* bare Si(100) slab with buckled Si–Si dimers in p(2×2) periodicity, SiCl4 adsorbed, supercell area of 1.18 nm²: r2SCAN+rVV10 nearest-neighbor distance from the molecule's Cl to surface Si 3.26 Å
* adsorbate-free Ru(0001), N atom (in H3N2; bonded to H and N, and to 2 Ru of the surface) of the adsorbed product of the step N2H4 → NHNH2* + H* (N2H4 dissociates at a bond to H), adsorbed at a surface density of 0.99 × 10¹⁴ per cm²: r2SCAN ΔSCF on r2SCAN+rVV10 geometries (remark: the product may have lower forms) EB(N 1s) (EF = 0, calibrated to one experimental line) 399.22 eV
* interstitial N at the (211) twin boundary in θ-CuAl2, 1.36 solute atoms per nm²: PBEsol (remark: not checked against measurements; may include another fault beside the boundary) segregation energy relative to the equivalent site in bulk CuAl2 (negative if bound), most stable site -0.24 eV
* one Na atom on free-standing monolayer 1T-ZrS2 with two S vacancies, one in each face and as close as they can be: RPBE on r2SCAN+rVV10 geometries (remark: the same calculation in r2SCAN+rVV10 missed its lab check; the empty opening is metastable) ETS (through-sheet penetration, free atom = 0) -0.21 eV, energy change from an adatom on the pristine sheet to the transition state for crossing the sheet 2.03 eV
* ordered Hf0.5Zr0.5O2 [Cmmm, no. 65], Mg_Zr center: r2SCAN with HSE06 band edges + a polaron self-interaction correction (remark: such peaks were too low in GaN) free-to-bound emission peak (radiative electron capture, initial q = -1) 2.96 eV
* Mg_Ta in a-Ta2N, mean value over the sites sampled: PBEsol on r2SCAN geometries (remark: not checked against measurements; a learned potential made the glass) E_sub with μ_Mg and μ_Ta set to the bulk elements 0.93 eV
* aqueous-phase breaking of the Si-H bond of SiH3-H by the F⁻ ion, associative pathway, 3 additional explicit waters, etchant concentration 1 mol/L: ωB97M-V/SMD//B3LYP-D4 (remark: this method missed its lab check) gas-phase electronic energy term in the Gibbs free energy barrier ΔG‡ at 25 °C 13.3 kJ mol⁻¹, implicit-solvent correction to the activation free energy at 25 °C 50.8 kJ mol⁻¹, zero-point component ΔE_ZPE of the Gibbs activation energy at 25 °C 1.5 kJ mol⁻¹, thermal contribution to the activation enthalpy (excluding zero-point energy) at 25 °C -2.6 kJ mol⁻¹, −TΔS‡ at 25 °C 45.3 kJ mol⁻¹
* on Mo(110), the step Mo(cyclo-CCHCHCHCHCH)(a) → Mo(a) + cyclo-CCHCHCHCHCH(a): harmonic transition-state theory on rev-vdW-DF2 (remark: this method missed its lab check on barriers) log10 of the forward rate coefficient in s⁻¹ at 200 °C 6.7, log10 of the forward rate coefficient in s⁻¹ at 300 °C 7.8, log10 of the forward rate coefficient in s⁻¹ at 400 °C 8.6, log10 of the reverse rate coefficient in s⁻¹ per surface site at 300 °C, for unit coverages of the reacting species 12.2
* CH2CCCCH adsorbed on the Co/Si-terminated CoSi2(110) surface: r2SCAN+rVV10//rev-vdW-DF2 (remark: the same calculation in rev-vdW-DF2 missed its lab check) formation energy relative to CH4(g) and H2(g) 6.83 eV
* substitutional N at the O site in amorphous InGaZnO4, at an O site originally bonded to In at 2.06 Å, Zn at 2.16 Å, In at 2.21 Å, In at 2.24 Å, Fermi level at the conduction band minimum, against ½N2 and ½O2: HSE06 (remark: a learned potential made the glass; not checked against measurements, and a related check on crystals missed; one site in one model; includes a lasting rearrangement of the glass) ΔEf (charge -1) 3.74 eV
* Mo(100) (A2, bcc) with a thin melt-quenched TiN cap, areal atomic density of layer 44 nm⁻², 2 samples averaged, 159 Å² periodic surface cell: LAK + Boltzmann transport (remark: the same calculation in r2SCAN missed its lab check; a learned potential made the layer; the bare face reconstructs in this cell; so thin a layer can crystallize, which makes the result depend on the cell; a lower electronic state was found but not used) complement of the specularity parameter, 1 - p (0 for specular scattering) 0.708, one surface's contribution to (ρ − ρ0)d in a thick film 9.52 μΩ cm nm
* gas-phase reaction HfCl3(NHiPr) → HfCl3 + NHiPr: a collision-limit estimate on ωB97M-V//PBE0-D3(BJ) (remark: not checked against measurements) upper bound on log10(k∞/s⁻¹) at 200 °C -27.6, upper bound on log10(k∞/s⁻¹) at 300 °C -19.4, upper bound on log10(k∞/s⁻¹) at 400 °C -13.5
* wurtzite-structure GaN containing 12.5 at.% zinc and 12.5 at.% zirconium relative to total cations, zero pressure, one Ga36Zn6Zr6N48 SQS: PBEsol (remark: the same calculation in HSE06 missed its lab check) calculated energy gap (counting any defect levels) 1.3 eV
* hydroxylated (101) face of α-cristobalite (SiO2) bearing 4.9 Q³ silanols per nm², etch step (*O)2ZrF2 + HCl(g) → (*O)ZrClF2···*OH (HCl adding across the Zr-O back bond; once the site has reacted with 1 HF; Zr in place of the reacting Si atom; the site also has a dative bond to *OH), in-plane cell area of 1.63 nm²: RPBE//r2SCAN+rVV10 (remark: r2SCAN+rVV10 missed its lab check on barriers) ΔE‡ relative to the adsorbed reactants 0.22 eV, transition state energy ETS referenced to the free reactants 0.27 eV, back-reaction barrier 0.29 eV, Ea,overall (largest value of later-state energy minus earlier-state energy) 0.27 eV
* the aqueous cleavage of the Hf-O bond of Hf(OH)2F-OHf(OH)3 (a cluster model of HfO2) by H2O2 (keeping its O-O bond), 3 further explicit waters, etchant at 1 mol/L, a path on which the metal first binds the new group: ωB97M-V/C-PCM//B3LYP-D4 (remark: this method missed its lab check; no saddle was found, so a constrained structure stands in for it; includes the metal's uptake of water; the metal may hold too few waters; forms with a further bridge, which can be much lower, were left out) Gibbs free energy change at 25 °C from the separated reactants to transition state 1 (Hf-O bond-forming step) -71.4 kJ mol⁻¹
* Sr on the Pb site at the 180° ferroelectric domain wall on the (100) plane in tetragonal PbTiO3, epitaxially strained to SrTiO3 (a and b fixed), charge state q = 0, defect at fractional coordinates (0, 0, 0) of the non-polar parent cell, one defect per 65 Å² of wall, planar wall motion: HSE06 on r2SCAN+rVV10 geometries (remark: not checked against measurements; may not be converged with the cell's length) Ea for the wall step through the defect, easier direction 0.330 eV, migration barrier for the domain-wall step through the defect, harder direction 0.457 eV, overall migration barrier of the domain wall past the defect in the easier direction 0.536 eV, ΔE_barrier for the DW to pass the defect, overall, harder direction 0.541 eV, domain-wall propagation barrier in the absence of the defect, at equal wall area 0.402 eV